compound  space group  method  result  experimental value
Ta2Re  P-3m1  r2SCAN meta-GGA  shear modulus 108 GPa; Young modulus 284 GPa  -
Fe3Co2  Pnma  DFT (PBE)  largest atom-resolved magnetic moment 2.74 Bohr magnetons; magnetic polarization J 2.31 T; absolute spin polarisation at the Fermi level 45 %; FM stabilisation energy against the most favourable competing order 108 meV per magnetic atom  Fe3Co2 (Im-3m): saturation magnetisation = 2.45 T (film, electrodeposited with 3 g/L reducer additive, unannealed, under 0.8% boron, VSM)
Fe2O3(OH)  C2/m  r2SCAN+U  volumetric mass density 4.67 g/cm3; DOS(EF) 0.096 per eV per atom  -
NiSO4  Cmcm  DFT (PBE)  volumetric mass density 3.85 g/cm3; energy above the convex hull of competing phases -88 meV/atom; cohesive energy 4.48 eV per atom  density = 4.01 g/cm³ (orthorhombic (I), X-ray density, X-ray diffraction)
SnP2S6  R3, no. 146  rev-vdW-DF2  volumetric mass density 3.05 g/cm3; energy above the convex hull of competing phases -14 meV/atom  -
K2Cr3F9  Amm2  r2SCAN+U  volumetric mass density 3.33 g/cm3; energy above the convex hull of competing phases 21 meV/atom  -
Li2ZnSiO4 (lithium zinc silicate)  I-4, no. 82  DD-r2SCANH with spin-orbit coupling  Eg^dir − Eg (DD-r2SCANH) 0.33 eV  -
NaMn4O8  C2/m  r2SCAN+U  E_form -1.90 eV per atom  -